| Compound | Symmetry | Case | Functional | Result |
|---|---|---|---|---|
| In4C2Sn | R3m | +3% (0001) biaxial strain | rev-vdW-DF2 | average volume per atom 22.7 Å3/atom |
| GaAl3P2As2 | Pm | +2% (001) biaxial strain | GFN1-xTB (tight binding) | average volume per atom 22.4 Å3/atom |
| HfTaS2Se2 | - | two-dimensional (2D) nanosheet | RPBE | work function Φ 4.87 eV |
| AlInGa2O6 | P-3m1 | +1% (0001) biaxial strain | PBEsol | εzz (z normal to the (0001) plane) -0.826 % |